First-principles data

HSE06 on r2SCAN geometries gives a Zn atom (neighbours O at 1.89, 1.95 and 1.99 Å; H at 1.76 Å; nearest metal Zn at 2.77 Å; 1.76 Å from the defect) at an O vacancy with one H 3.6 Å away (charge -1; as H on metal; the missing O was bonded to 2 In and 1 Zn; the metals nearest to the vacant site are In at 1.6 Å, In at 2.1 Å, In at 2.2 Å, Zn at 2.6 Å and Zn at 3.1 Å) in amorphous In-Ga-Zn oxide (In:Ga:Zn = 3:1:1) (remark: such values missed their lab check; a learned potential made the glass; it may ionize in a larger cell; metals trap two of the electrons, and in HSE06 such forms are almost never as stable as charge +1) a QCC C_Q for Zn-67 of -25.3 MHz and an EFG asymmetry parameter η of 0.79. DD-PBE0 on HSE06 geometries predicts that the nitrogen–aluminum complex (N_B–Al_B) in h-boron nitride (at the measured lattice, charge -1, spin 1/2, about C1 symmetry, nucleus: N with 3 B at 1.43 to 1.48 Å, 1.48 Å from the atom with the most spin, the lower in isotropic coupling's size of 2 such) (remark: this charge is never the stable one; a lower, rearranged state exists) has a ¹⁴N Fermi contact hyperfine constant of 9.96 MHz, a dipolar hyperfine coupling T of ¹⁴N (A∥ = A_iso + 2T) of 2.19 MHz, an e²Qq/h (¹⁴N) of -0.56 MHz and a site spin magnetisation (Voronoi-cell integration) of 0.045 electrons. r2SCAN meta-GGA gives an O atom (bonded to 3 Zn; 3.43 Å from the defect) at an O vacancy (charge 0; the missing O was bonded to 1 Ga and 3 Zn; nearest metals Zn at 1.5 Å, Ga at 1.7 Å, Zn at 2.2 Å, Zn at 2.2 Å and Zn at 3.3 Å) in amorphous Ga-Zn mixed oxide with a molar Ga-to-Zn ratio of 1:2 (remark: such values missed their lab check; a learned potential made the glass) a ¹⁷O QCC (C_Q) of 5.25 MHz and an EFG asymmetry parameter η of 0.79. r2SCAN-D4//ωB97X-D3(BJ) predicts that SiBr4 + GeH4 → SiHBr3 + GeH3Br (gas-phase ligand exchange) (remark: not checked against measurements) has an enthalpy of reaction at 298 K of 7.4 kJ mol⁻¹. DFT (PBEsol) predicts that cobalt (P63/mmc) (fully relaxed (10-10)[0001] shear deformation) has a deformation energy (1.4% strain in shear) of 0.7 meV/atom, a deformation energy (3.5% strain in shear) of 4.4 meV/atom, a deformation energy (7% strain in shear) of 17.2 meV/atom, a deformation energy (8.8% strain in shear) of 26.0 meV/atom, a deformation energy (9.7% strain in shear) of 31.1 meV/atom and a deformation energy (10.5% strain in shear) of 35.5 meV/atom. HSE06 on r2SCAN geometries predicts that an O atom (bonded to 1 In and 3 Zn; 3.10 Å from the defect) at interstitial H (charge +1; as a hydroxyl; nearest metals Zn at 2.3 Å, Zn at 2.4 Å, Zn at 2.5 Å, Zn at 2.8 Å and In at 3.3 Å) in amorphous In-Zn oxide (In:Zn = 1:3) (remark: such values missed their lab check; a learned potential made the glass; includes a lasting rearrangement of the glass) has a ¹⁷O QCC (C_Q) of 2.48 MHz. r2SCAN meta-GGA gives rhodium silicide (P213) (B20 structure, tensile strain along [111] with all other stress components zero) a stored elastic energy at 1% elongation of 1.1 meV/atom, a stored elastic energy at 2.5% elongation of 6.4 meV/atom, a stored elastic energy at 5% elongation of 23.7 meV/atom, a stored elastic energy at 7.5% elongation of 49.7 meV/atom, a stored elastic energy at 10% elongation of 81.7 meV/atom and a stored elastic energy at 12.5% elongation of 117.1 meV/atom. ωB97M-V//r2SCAN+rVV10 predicts that the reaction Ga(NMe2)3* → Ga vacancy + Ga(NMe2)3(g) at a top Ga atom (originally bonded to 6 F) on GaF3(01-12) surface at a six-coordinate site (2.01 nm² surface cell) (remark: not checked against measurements; a state may be metastable) has an E_des(etch product) of 5.23 eV. r2SCAN+rVV10 predicts that GaMe3 adsorbed on diamond(111), with one H on each top C atom (1.14 intact molecules per nm²) has a closest nonbonded contact between adsorbate Ga and surface H of 2.57 Å. transition-state theory with Eckart tunneling on PBE0-D3(BJ)//ωB97X-D3(BJ) predicts that the gas-phase protolysis Mo((CH3)3CN)2(N(CH3)2)2 + CH3CH(CH3)OH → Mo(CH3CH(CH3)O)((CH3)3CN)2(N(CH3)2) + HN(CH3)2 (remark: the same calculation in ωB97M-V missed its lab check on rates) has a base-10 logarithm of the limiting high-pressure rate constant k∞ in cm³ molecule⁻¹ s⁻¹ at 100 °C of -18.5, a base-10 logarithm of the limiting high-pressure rate constant k∞ in cm³ molecule⁻¹ s⁻¹ at 200 °C of -18.3, a base-10 logarithm of the limiting high-pressure rate constant k∞ in cm³ molecule⁻¹ s⁻¹ at 300 °C of -18.1 and a base-10 logarithm of the limiting high-pressure rate constant k∞ in cm³ molecule⁻¹ s⁻¹ at 400 °C of -18.0. r2SCAN on HSE06 geometries gives the titanium–lithium complex (Ti_Al–Li_Al) in aluminum nitride (0 charge state, S = 1/2, symmetry close to Cs) a spin population summed over all Al atoms of 0.00 electrons, a spin population summed over all Li atoms of 0.02 electrons, a spin population summed over all N atoms of 0.98 electrons and a spin population summed over all Ti atoms of 0.00 electrons. HSE06+D3(BJ) gives an interstitial H atom close to the interface of amorphous Al2O3 with single-layer WSe2 (0.4 Å inside 1L WSe2 from interface #2, 1 O neighbours at charge +1, 2 Al neighbours at charge -1) (remark: one site in one model; its depth differs with its charge; this method missed its lab check) a U_eff = E(q+1) + E(q−1) − 2E(q) at q = 0 of -2.49 eV. harmonic transition-state theory on RPBE//rev-vdW-DF2 gives the reaction CH3CHCH* → CH3CCH* + H* on Al/Ru-terminated RuAl(110) (remark: the saddle is mainly another motion than the bond's breaking) a log10 of the forward rate constant in s⁻¹ at 200 °C of 7.5, a log10 of the forward rate constant in s⁻¹ at 300 °C of 8.3, a log10 of the forward rate constant in s⁻¹ at 400 °C of 8.9 and a log10 of the backward rate constant in site⁻¹ s⁻¹ at 300 °C and unit coverages of 2.4. CCSD(T)//ωB97X-D3(BJ) gives the gas-phase addition reaction of RuO4 with GeH4 giving RuO2(GeH3O)(OH) (remark: not checked against measurements; its basis overbinds saddles with such heavy atoms, so the barrier is probably too low) a Δ‡H at 298 K (singlet PES, referenced to separated reactants) of 25.2 kJ mol⁻¹. detailed balance with unit sticking on optB88-vdW//rev-vdW-DF2 predicts that AlCpCl2 adsorbed on Al/Cu-terminated θ-CuAl2(101) (remark: the same calculation in rev-vdW-DF2 missed its lab check on binding energies) has a log10 of the desorption rate constant in s⁻¹ at 200 °C of -0.9, a log10 of the desorption rate constant in s⁻¹ at 300 °C of 2.2 and a log10 of the desorption rate constant in s⁻¹ at 400 °C of 4.3. PBE0-D3(BJ)//ωB97X-D3(BJ) gives the gas-phase dissociative ionization e⁻ + La(NMe2)3 → La(NMe2)2 + NMe2⁺ (rearranged) + 2 e⁻ (remark: not checked against measurements) a thermodynamic threshold (T = 0 K) of 9.13 eV.